First-principles data

Calculations on monoclinic rubidium chromium neptunium sulfide Rb2Cr2NpS6 (space group C2/m) with r2SCAN yield a Cr-projected spin moment magnitude from a calculation with spin-orbit coupling of 2.81 μ_B and a Np-projected spin moment magnitude from a calculation with spin-orbit coupling of 2.88 μ_B.
Calculations on orthorhombic europium platinum antimonide EuPtSb (space group Pnma) with r2SCAN yield a Eu-projected spin moment magnitude from a calculation with spin-orbit coupling of 6.70 μ_B.
With r2SCAN+U+rVV10, we obtain for monoclinic thallium manganese chloride Tl2Mn2Cl7 (space group C2/m) a Mn-projected spin moment magnitude from a calculation with spin-orbit coupling of 4.09 μ_B.
Calculations on Ti5VIr4 (space group Pmma) with r2SCAN yield a V-projected spin moment magnitude from a calculation with spin-orbit coupling of 1.49 μ_B.
With r2SCAN+rVV10, we obtain for orthorhombic cesium magnesium neptunium telluride CsMgNpTe3 (space group Cmcm) a Np-projected spin moment magnitude from a calculation with spin-orbit coupling of 3.72 μ_B and a total spin moment (SOC included) of 3.88 μB per formula unit.
Calculations on tetragonal Pd1 Rh1 Sb1 Sn1 Sr1 (space group P4/nmm) with r2SCAN yield a Rh-projected spin moment magnitude from a calculation with spin-orbit coupling of 0.22 μ_B.
Calculations on cubic Hf-Rh-Ir-Sn compound HfRhIrSn (space group F-43m) with r2SCAN yield a Rh-projected spin moment magnitude from a calculation with spin-orbit coupling of 0.39 μ_B.
With r2SCAN, we obtain for rhombohedral Ni-Pt-Cu compound Ni2PtCu3 (space group R-3m) a Ni-projected spin moment magnitude from a calculation with spin-orbit coupling of 0.70 μ_B and a total spin moment (SOC included) of 1.33 μB per formula unit.
Calculations on cubic Ti-Zn-Bi compound Ti6ZnBi (space group Pm-3) with r2SCAN yield a Ti-projected spin moment magnitude from a calculation with spin-orbit coupling of 0.51 μ_B.
Calculations on orthorhombic rubidium manganese hafnium fluoride RbMnHfF7 (space group Cmcm) with r2SCAN+U yield a Mn-projected spin moment magnitude from a calculation with spin-orbit coupling of 4.31 μ_B.
With r2SCAN, we obtain for tetragonal Fe-Pt-Zn compound FePt2Zn (space group P4/mmm) a Fe-projected spin moment magnitude from a calculation with spin-orbit coupling of 3.34 μ_B, a Pt-projected spin moment magnitude from a calculation with spin-orbit coupling of 0.24 μ_B and a total spin moment (SOC included) of 3.70 μB per formula unit.
With r2SCAN, we obtain for orthorhombic AmCmZr2O7 (space group Imma) an Am-projected spin moment magnitude from a calculation with spin-orbit coupling of 5.23 μ_B, an abs(ms) on Cm (SOC) of 6.20 μ_B and a total spin moment (SOC included) of 0.98 μB per formula unit.
Calculations on monoclinic potassium plutonium oxide K5PuO6 (space group C2/m) with r2SCAN+U yield a Pu-projected spin moment magnitude from a calculation with spin-orbit coupling of 1.18 μ_B and a total spin moment (SOC included) of 0.97 μB per formula unit.
Calculations on orthorhombic chromium manganese gold nitride Cr2MnAuN (space group Pmm2) with r2SCAN yield a Cr-projected spin moment magnitude from a calculation with spin-orbit coupling of 2.59 μ_B and a Mn-projected spin moment magnitude from a calculation with spin-orbit coupling of 3.36 μ_B.
Calculations on rhombohedral Ni-Pd-Pt compound NiPdPt2 (space group R-3m) with r2SCAN yield a Ni-projected spin moment magnitude from a calculation with spin-orbit coupling of 1.11 μ_B, a Pd-projected spin moment magnitude from a calculation with spin-orbit coupling of 0.30 μ_B, a Pt-projected spin moment magnitude from a calculation with spin-orbit coupling of 0.27 μ_B and a total spin moment (SOC included) of 1.85 μB per formula unit.
Calculations on monoclinic CrCmO4Cl (space group C2/m) with r2SCAN yield an abs(ms) on Cm (SOC) of 6.25 μ_B.
Calculations on monoclinic strontium ytterbium tantalum oxide Sr2YbTaO6 (space group P2_1/c) with r2SCAN yield an Yb-projected spin moment magnitude from a calculation with spin-orbit coupling of 0.86 μ_B.
Calculations on orthorhombic rubidium americium oxide Rb5AmO4 (space group Pmmn) with r2SCAN+rVV10 yield an Am-projected spin moment magnitude from a calculation with spin-orbit coupling of 4.82 μ_B.
Calculations on PuCl2 (space group P-3m1) with r2SCAN+rVV10 yield a Pu-projected spin moment magnitude from a calculation with spin-orbit coupling of 4.92 μ_B and a total spin moment (SOC included) of 5.86 μB per formula unit.
With r2SCAN, we obtain for YbCr2Al20 (space group Fd-3m) a Cr-projected spin moment magnitude from a calculation with spin-orbit coupling of 1.70 μ_B and a total spin moment (SOC included) of 3.26 μB per formula unit.
With r2SCAN+U, we obtain for KPbPuBr6 (space group P42nm) a Pu-projected spin moment magnitude from a calculation with spin-orbit coupling of 4.65 μ_B and a total spin moment (SOC included) of 4.85 μB per formula unit.
With r2SCAN+rVV10, we obtain for tetragonal Cu2 Ge1 Ni1 Te4 (space group I-42m) a Ni-projected spin moment magnitude from a calculation with spin-orbit coupling of 0.62 μ_B.
Calculations on Ra3Tc2O8 (space group R-3m) with r2SCAN yield a Tc-projected spin moment magnitude from a calculation with spin-orbit coupling of 0.87 μ_B.
Calculations on NbCoRuSn (space group F-43m) with r2SCAN yield a Co-projected spin moment magnitude from a calculation with spin-orbit coupling of 1.69 μ_B, a Ru-projected spin moment magnitude from a calculation with spin-orbit coupling of 0.26 μ_B and a total spin moment (SOC included) of 2.00 μB per formula unit.